Computed values

tetragonal TiAlN2 in I4_1/amd, P hopping between interstitial positions, ground state P_N with the N atom pushed out, fast direction lying in (001), p(PH3) = p(H2) = 1 bar, infinite dilution, compound formation suppressed | r2SCAN + harmonic transition-state theory (remark: not checked against measurements; the small cell strains the interstitial, raising its energy; the small cell strains the saddle, raising its energy; one saddle of the network is mostly a move of host atoms, with an assumed prefactor) | log10 P (permeability in atoms/m/s, T = 100 °C) -108.3 | log10 P (permeability in atoms/m/s, T = 400 °C) -49.8 | log10 P (permeability in atoms/m/s, T = 800 °C) -22.6
cubic ZrN in Fm-3m, Ar hopping between interstitial positions, Ar replacing N at rest, the N atom kicked out, gas reference Ar at 1 bar, dilute, no compounds formed | r2SCAN + harmonic transition-state theory (remark: not checked against measurements; the small cell strains the interstitial, raising its energy; the small cell strains the saddle, raising its energy; one saddle of the network is mostly a move of host atoms, with an assumed prefactor) | log10 P (permeability in atoms/m/s, T = 100 °C) -178.6 | log10 P (permeability in atoms/m/s, T = 400 °C) -92.2 | log10 P (permeability in atoms/m/s, T = 800 °C) -52.1
hexagonal Co in P6_3/mmc, F hopping between interstitial positions, ferromagnetic, 1 bar F2, assuming a dilute solution and no compound formation | PBEsol + harmonic transition-state theory on rescaled RPBE geometries and vibrations (remark: not checked against measurements) | log10 P (permeability in atoms/m/s, T = 100 °C) -14.6 | log10 P (permeability in atoms/m/s, T = 400 °C) 0.0 | log10 P (permeability in atoms/m/s, T = 800 °C) 6.9
Ru2Al3 in I4/mmm, S migration by the interstitial mechanism, in the fastest direction, within the (001) plane, under 1 bar each of H2S and H2, as if the solution stayed dilute and no compound formed | r2SCAN + harmonic transition-state theory (remark: not checked against measurements) | log10 P (permeability in atoms/m/s, T = 100 °C) -45.8 | log10 P (permeability in atoms/m/s, T = 400 °C) -16.9 | log10 P (permeability in atoms/m/s, T = 800 °C) -3.3
hexagonal VSi2 in P6_222, P hopping between interstitial positions, P kicks out Si and occupies its site en route, parallel to [001], the direction of fastest transport, in 1 bar PH3 + 1 bar H2, dilute-solution approximation, ignoring compound precipitation | PBEsol + harmonic transition-state theory on rescaled r2SCAN geometries and vibrations (remark: not checked against measurements; one saddle of the network is mostly a move of host atoms, with an assumed prefactor; a lower path may have been missed) | log10 P (permeability in atoms/m/s, T = 100 °C) -45.8 | log10 P (permeability in atoms/m/s, T = 400 °C) -15.1 | log10 P (permeability in atoms/m/s, T = 800 °C) -0.9
tetragonal NbAl3 in I4/mmm, S hopping between interstitial positions, fast-diffusion direction, little anisotropy, H2S/H2 atmosphere at 1 bar per gas, dilute-limit model excluding compound formation | r2SCAN + harmonic transition-state theory (remark: not checked against measurements; reaching this path from the most stable site may cost more) | log10 P (permeability in atoms/m/s, T = 100 °C) -49.2 | log10 P (permeability in atoms/m/s, T = 400 °C) -18.4 | log10 P (permeability in atoms/m/s, T = 800 °C) -3.9
orthorhombic IrSi in Pnma, I hopping between interstitial positions, kick-out configuration with I in place of Si at the energy minimum, transport along the fastest axis [001], HI/H2 atmosphere with 1 bar of each gas, hypothetical dilute solution with no compound forming | r2SCAN + harmonic transition-state theory (remark: not checked against measurements; the lowest interstitial has a host atom off its site, which may take a high barrier to reach; the small cell strains the interstitial, raising its energy; the small cell strains the saddle, raising its energy; one saddle of the network is mostly a move of host atoms, with an assumed prefactor; a lower path may have been missed; reaching this path from the most stable site may cost more) | log10 P (permeability in atoms/m/s, T = 100 °C) -104.7 | log10 P (permeability in atoms/m/s, T = 400 °C) -50.6 | log10 P (permeability in atoms/m/s, T = 800 °C) -25.5
hexagonal ZrB2 in P6/mmm, O hopping between interstitial positions, (001) in-plane, fastest direction overall, O2 gas at 1 bar, extrapolated from infinite dilution assuming no compound forms | r2SCAN + harmonic transition-state theory (remark: not checked against measurements) | log10 P (permeability in atoms/m/s, T = 100 °C) -15.0 | log10 P (permeability in atoms/m/s, T = 400 °C) -0.6 | log10 P (permeability in atoms/m/s, T = 800 °C) 6.2